Calculations on Hf2N2S in P-3m1 with r²SCAN+rVV10 (remark: without LO-TO splitting) yield an ω_max(Γ) of 627 cm^-1.
Calculations on Ag2GeS3 in Cmc21 with r2SCAN (remark: without LO-TO splitting) yield an ω_max(Γ) of 415 cm^-1.
With PBEsol, we obtain for BaNbO2N in P4mm (remark: without LO-TO splitting) an ω_max(Γ) of 749 cm^-1.
With r2SCAN, we obtain for LiTiPdIn in F-43m (remark: without LO-TO splitting) an ω_max(Γ) of 395 cm^-1.